DFT results

Q: What does r2SCAN give for Lu substituting for La (next to 3 As, 2 Bi and 1 Te) in La6BiAs3Te2 (space group P-1) (1 in 18)?
A: The lattice constant a is 4.457 Å, the lattice constant b is 9.031 Å, the lattice constant c is 10.08 Å, the mean distance from the doped site to its 6 nearest neighbours is 3.076 Å and the change in volume per atom is -1.180 %.

Q: What does r2SCAN give for In substituting for Pb (InPb) (next to 2 S and 4 Te) in Pb6SSeTe4 (space group P1, #1) (1 in 18)?
A: The lattice constant a is 4.507 Å, the lattice constant b is 9.152 Å, the lattice constant c is 10.03 Å, the mean distance from the doped site to its 6 nearest neighbours is 3.146 Å and the change in volume per atom is -0.744 %.

Q: What does r2SCAN give for Ba3Sr3Ca (space group P6_3/m, #176)?
A: The lattice constant a is 11.52 Å and the lattice constant c is 7.106 Å.

Task: estimate the r2SCAN result for CrB-type YSi (space group Cmcm).
Answer: lattice constant a 4.285 Å, lattice constant b 10.57 Å and lattice constant c 3.836 Å
In experiments on it, a = 4.25 Å (on the paper's own axes).

Task: estimate the r2SCAN result for MnFe4Co (space group P3m1, #156).
Answer: lattice constant a 2.438 Å and lattice constant c 11.61 Å

Task: estimate the r2SCAN result for Zn substituting for Cu (ZnCu) in ZrCuSiP (space group P4/nmm, #129) (1 in 8).
Answer: lattice constant a 3.580 Å, lattice constant c 9.562 Å, mean distance from the doped site to its 8 nearest neighbours 2.492 Å and change in volume per atom 0.716 %

Q: What does r2SCAN give for CdO (space group R3m)?
A: The lattice constant a is 3.619 Å and the lattice constant c is 25.87 Å.

Task: estimate the r2SCAN result for P substituting for C (P_C) (site 3 of 7) in Hf2Ta3V2C7 (space group R3m, #160) (4.76% P).
Answer: lattice constant a 3.172 Å, lattice constant c 53.51 Å, mean distance from the doped site to its 6 nearest neighbours 2.425 Å and change in volume per atom 2.121 %

Q: What does HSE06 give for rutile HfO2 (space group P4_2/mnm, #136)?
A: The lattice constant a is 4.839 Å, the lattice constant c is 3.224 Å, the density is 9.260 g/cm³, the mean distance to the nearest neighbour is 2.090 Å and the mean distance from Hf to its 6 nearest neighbours is 2.091 Å.
As measured, HfO2 (tetragonal, P42/nmc) has a density of 10 g/cm³.

Q: What does r2SCAN give for As substituting for P (AsP) in BaCu4P2 (space group C2/m, #12) (1 in 10)?
A: The lattice constant a is 3.968 Å, the lattice constant b is 15.23 Å, the lattice constant c is 4.034 Å, the mean distance from the doped site to its 4 nearest neighbours is 2.390 Å and the change in volume per atom is 0.673 %.

Q: What does r2SCAN give for Ba2TaRuO6 (space group P4/mmm, #123)?
A: The lattice constant a is 5.755 Å and the lattice constant c is 4.046 Å.

Q: What does r2SCAN give for Sc2RuCo (space group Fm-3m, #225)?
A: The lattice constant a is 6.298 Å, the density is 6.644 g/cm³, the mean distance to the nearest neighbour is 2.727 Å and the shortest distance between two atoms is 2.727 Å.

Q: What does r2SCAN give for Sc3PtC (space group Imma, #74)?
A: The lattice constant a is 6.315 Å, the lattice constant b is 8.791 Å and the lattice constant c is 6.270 Å.

Task: estimate the r2SCAN result for Br substituting for C (BrC) in β-SiC (6.25% Br).
Answer: lattice constant a 4.424 Å, mean distance from the doped site to its 4 nearest neighbours 2.465 Å and change in volume per atom 4.718 %

Q: What does r2SCAN give for C substituting for N (CN) in Hf6NO (space group R-3, #148) (1 in 4)?
A: The lattice constant a is 5.565 Å, the lattice constant c is 15.52 Å, the mean distance from the doped site to its 6 nearest neighbours is 2.238 Å and the change in volume per atom is 0.574 %.

Q: What does r2SCAN give for Mn substituting for Ge (MnGe) in NbGe2 (space group P3_212, #153) (1 in 18)?
A: The lattice constant a is 4.971 Å, the lattice constant c is 6.811 Å, the mean distance from the doped site to its 10 nearest neighbours is 2.791 Å and the change in volume per atom is 0.101 %.

Q: What does r2SCAN give for Al substituting for Ni (AlNi) (site 2 of 3) in Y2Ni4ZnGe3 (space group C222, #21) (1 in 12)?
A: The lattice constant a is 5.719 Å, the lattice constant b is 5.676 Å, the lattice constant c is 9.790 Å, the mean distance from the doped site to its 4 nearest neighbours is 2.523 Å and the change in volume per atom is 1.159 %.

Q: What does HSE06 give for melilite-type Ca2MgSi2O7?
A: The lattice constant a is 7.835 Å and the lattice constant c is 5.006 Å.
When Ca2MgSi2O7 (P-421m) is measured, a = 7.843, c = 5.01 Å (melilite, 298 K, X-ray diffraction).

Q: What does HSE06 give for AlBN2 (space group Pc, #7)?
A: The lattice constant a is 3.126 Å, the lattice constant b is 5.571 Å, the lattice constant c is 4.740 Å, the density is 3.056 g/cm³, the mean distance to the nearest neighbour is 1.562 Å and the β of the conventional cell is 120.0 °.

Q: What does r2SCAN give for Ti substituting for Bi in Bi2Se3 (space group R-3c) (1 in 12)?
A: The lattice constant a is 7.329 Å, the lattice constant c is 19.63 Å, the mean distance from the doped site to its 6 nearest neighbours is 2.656 Å and the change in volume per atom is -3.297 %.

Q: What does r2SCAN give for Pd substituting for Ag (PdAg) (6-fold site) in Ca3Ag8 (space group Im-3m, #229) (1 in 32)?
A: The lattice constant a is 9.904 Å, the mean distance from the doped site to its 6 nearest neighbours is 2.773 Å and the change in volume per atom is -0.582 %.

Q: What does r2SCAN give for WMo3 (space group Fm-3m, #225)?
A: The lattice constant a is 6.310 Å.

Task: estimate the r2SCAN result for Hf substituting for Zr in Zr2PbO2 (space group I4/mmm) (10% Hf).
Answer: lattice constant a 3.689 Å, lattice constant c 11.96 Å, mean distance from the doped site to its 4 nearest neighbours 2.118 Å and change in volume per atom -0.188 %

Q: What does r2SCAN give for Cl substituting for Se in a sheet of TaSe2 (1 in 24)?
A: The lattice constant a is 3.463 Å, the height between the outermost atoms is 3.372 Å, the mean distance from the doped site to its 3 nearest neighbours is 2.598 Å and the change in area per atom is -0.279 %.